- polar o-phase of Hf0.5Zr0.5O2 (Pca2_1) with Ge substituting 6.25% of the cations and 3.12% of the O sites left vacant without charge compensation, stress-free, one Hf15Zr15Ge2O62 SQS, monodomain, 1 = long axis, 3 = polarization direction with fluorite as the nonpolar reference: DFT-PBEsol (remark: not checked against measurements) piezoelectric tensor element e31 -1.46 C/m², piezoelectric tensor element e32 -1.65 C/m², piezoelectric tensor element e15 -0.39 C/m², piezoelectric tensor element e24 0.68 C/m²
- porous OSG (SiCOH) with CH3/Si = 2/3 (Si27C18O45H54 cell), one triplet O2 molecule: rev-vdW-DF2 on r2SCAN+rVV10 geometries (remark: not checked against measurements; the glass is a bond-switching model; the search can miss sites where the gas takes an electron or reacts; in some cells the top is approximate, as no saddle converged, or a lower path may be missing) median permeation barrier over 5 cells (highest point on the lowest-barrier path through the glass, relative to the free gas) -0.12 eV, overall diffusion barrier along the optimal minimum-energy path (MEP) through the glass, referenced to the lowest-energy site (5-cell median) 0.07 eV
- clean TiN(100) surface, ordered monolayer of the phosphonic acid C8H19O3P (R-PO(OH)2 → RPO3* + H2, R = octyl), molecular coverage 3.74 nm⁻², 1 per periodic cell: BEEF-vdW on rev-vdW-DF2 geometries (remark: this kind of calculation missed its lab check; such changes were mostly too negative) work function shift ΔΦ on coating 0.82 eV
- gaseous SeEtCl, name: chloro(ethyl)selenium: ωB97X-D3(BJ) charge on the Se atom from Hirshfeld population analysis (HPA) 0.09 e, Hirshfeld fragment charge of C2H5 0.02 e, charge on the Cl atom from Hirshfeld population analysis (HPA) -0.11 e